Simulation summary

Task: estimate the harmonic transition-state theory on r²SCAN+rVV10//rev-vdW-DF2 result for the decomposition of surface-bound CH2C(O)CHC(CH2)O to surface-bound CH2CCHC(CH2)O and oxygen adatom on Mo(111) (remark: the same calculation in rev-vdW-DF2 missed its lab check on barriers).
Answer: log10 of the forward rate constant in s⁻¹ (200 °C) 4.1, log10 of the forward rate constant in s⁻¹ (300 °C) 5.7, log10 of the forward rate constant in s⁻¹ (400 °C) 6.8 and log10 of the backward rate constant in s⁻¹ (300 °C, per site at unit coverages) -2.6

Task: estimate the DFT-r2SCAN result for an O atom (bonded to 2 In and 1 Ga; 2.95 Å from the defect) at an O vacancy (charge +2; the missing O was bonded to 1 In, 1 Ga and 2 Zn; nearest metals Ga at 2.4 Å, In at 2.5 Å, Zn at 2.5 Å, Zn at 2.8 Å and Ga at 3.2 Å) in a-InGaZnO4 at a low density of 5.53 g/cm³ (remark: such values missed their lab check; a learned potential made the glass).
Answer: quadrupole coupling C_Q of ¹⁷O 6.09 MHz and field-gradient asymmetry η 0.19

Q: What does DFT-HSE06 give for the lutetium nickel germanide LuNiGe3 in No. 65 (crystal structure from r2SCAN, cell edges c, a, b in order of increasing length)?
A: The mean Fermi velocity is 9.24 ×10⁵ m/s.

Task: estimate the HSE06 (relaxed in HSE06) result for H interstitial in amorphous In-Ga-Zn-O (In:Ga:Zn = 1:1:2) (structure 6, 162 atoms per cell, EF = EC, μ = ½E(H2)) (remark: a learned potential made the glass; the activation energy is too high, to judge by measurements).
Answer: lowest formation energy plus long-range migration barrier (charge +1) 0.30 eV

Task: estimate the DFT-r2SCAN result for the peroxide state of self-trapped holes (charge +2) in amorphous In-Ga oxide with cation ratio In:Ga = 1:1 (charge +2, as a peroxide ion, with O bonded to Ga at 1.87 Å, In at 2.18 Å, and O bonded to Ga at 1.93 Å, In at 2.59 Å) (remark: a learned potential made the glass).
Answer: O-O bond length 1.476 Å, highest harmonic wavenumber of the defect's atoms, with the host held 887 cm-1 and mean Bader charge of that O -0.71 e

Task: estimate the r²SCAN+rVV10 result for oxygen-deficient Ga-doped rutile TiO2 (2 Ti-site Ga and 1 O vacancy in 8 f.u.) (lowest-energy configuration found, (001) film under 0% biaxial strain, space group Cm) (remark: not checked against measurements).
Answer: share of O in the valence band edge 0.98, share of Ti in the conduction band edge 0.88, share of Ga in the conduction band edge 0.06 and share of O in the conduction band edge 0.06

Task: estimate the B3LYP-D4/C-PCM result for the aqueous cleavage of the Si-O bond of Si(CH3)3-OSiH3 (a cluster model of a low-k organosilicate) by water (helped by acetic acid) (3 additional explicit water molecules, 1 M etchant, direct pathway without adduct formation) (remark: this method missed its lab check).
Answer: Gibbs energy rise at 25 °C (between the two points that set ωB97M-V's barrier) 110.0 kJ/mol

Q: What does r²SCAN+rVV10 give for polar orthorhombic (Pca21) ZrO2 with Si on 6.25% of the cation sites ((111) film at -2% biaxial strain, one quasi-random Zr30Si2O64 cell) (remark: the polar phase is strongly distorted)?
A: The mean Bader charge of Si is 3.31 e, the mean Bader charge of Zr is 2.69 e and the mean Bader charge of O is -1.36 e.

Q: What does HSE06 ΔSCF on r²SCAN+rVV10 geometries give for an O atom (in C4H12NO3Si; bonded to C and O) of the adsorbed product of the step O-SiMe2(NMe2)* + O3 → O-SiMe2(NMeCH2-OOOH)* (earlier: SiMe2(NMe2)2 binds at O-H and loses NMe2 as HNMe2) on silanol-terminated SiO2 (α-cristobalite, (101) face) with 4.9 single ≡Si–OH sites per nm² (θ = 0.61 nm⁻²) (remark: not checked against measurements; the product may have lower forms; less sure, as electrons probably drifted into a level that the hole pulls down)?
A: The core-level O 1s binding-energy shift (relative to O bonded to O in gaseous O3) is -2.16 eV.

Task: estimate the rev-vdW-DF2//r²SCAN+rVV10 result for the reaction EtI → I* + C2H5* (EtI = iodoethane) on amorphous HfO2 film surface with an areal OH density of 6.7/nm² (cell footprint 1.19 nm²) (remark: not checked against measurements; one patch of a glass that a learned potential made).
Answer: reaction energy (from the separated reactants to the adsorbed products) -1.14 eV

Q: What does r²SCAN+rVV10 give for bis(ethylcyclopentadienyl)ruthenium adsorbed on a full inhibitor layer of acetic acid (bound by AcOH + OH* → C2H3O2* + H2O; 3.4 per nm²), less one molecule per cell, on amorphous WO3 surface bearing 4.1 OH groups per square nanometer, a model of the native oxide on W metal (cell footprint 1.46 nm²) (remark: its electronic state is in doubt; one patch of a glass that a learned potential made)?
A: The shortest distance from the molecule's H to the surface's O is 2.30 Å, the height of the precursor's Ru above the undisturbed layer's top heavy atom is 0.9 Å and the net Bader charge of the adsorbed molecule is 0.22 e.

Task: estimate the binary-encounter-Bethe (BEB) theory on Hartree-Fock orbitals with an ωB97M-V threshold result for gaseous SiCpMe (name: (cyclopentadienyl)(methyl)silicon) (remark: not checked against measurements).
Answer: total electron-impact ionization cross section at 10 eV 0.964 Å², total electron-impact ionization cross section at 12 eV 2.29 Å², total electron-impact ionization cross section at 15 eV 4.11 Å², total electron-impact ionization cross section at 20 eV 7.87 Å², total electron-impact ionization cross section at 30 eV 13.2 Å² and total electron-impact ionization cross section at 50 eV 17.2 Å²

Q: What does RPBE//rev-vdW-DF2 give for the reaction WHCp2* → WCp2* + H* on W(110) (remark: this method puts whole depositions too far uphill)?
A: The reaction energy (each species adsorbed separately) is -0.13 eV.

Q: What does optB88-vdW//rev-vdW-DF2 give for the reaction Ru(EtCp)(dmpd)* → Ru(cyclo[C(CHCH3)CHCHCHCH])(dmpd)* + H* on Ru(0001) precovered with 7.5 NH per nm² (1.59 nm² cell, dmpd: 2,4-dimethylpentadienyl) (remark: the same calculation in rev-vdW-DF2 missed its lab check on clean surfaces' barriers)?
A: The activation barrier from the adsorbed reactant is 0.98 eV.

Task: estimate the DFT-r2SCAN result for an In atom (neighbours O at 2.06, 2.07, 2.10 and 2.13 Å; nearest metal Ga at 3.27 Å; 4.16 Å from the defect) at an O vacancy (charge +1; the missing O was bonded to 1 In, 1 Ga and 1 Zn; nearest metals In at 2.0 Å, Ga at 2.1 Å, Zn at 2.2 Å, Ga at 3.3 Å and Ga at 3.7 Å) in amorphous mixed oxide of indium, gallium and zinc in the atomic proportions 1:4:1 (remark: a learned potential made the glass; this form is never the stable one in HSE06).
Answer: net s spin on the atom (in its PAW sphere) 0.001 electrons, net p spin on the atom (in its PAW sphere) 0.000 electrons and net d spin on the atom (in its PAW sphere) 0.000 electrons

Q: What does DFT-r2SCAN give for a Si dangling bond (backed by three Si, a centre of the Pb family) near the interface of SiO2 on Si0.75Ge0.25(110) with the in-plane lattice parameter of the Si0.75Ge0.25 fixed to that of Si (0.9 Å into the Si0.75Ge0.25 from interface 1, total charge 0, reaction: Si• + H2 → Si-H + H) (remark: one path at one site in one model; the released atom ends up bonded, not free; the products have a lower arrangement; the same calculation in HSE06 missed its lab check)?
A: The reverse barrier is 0.66 eV.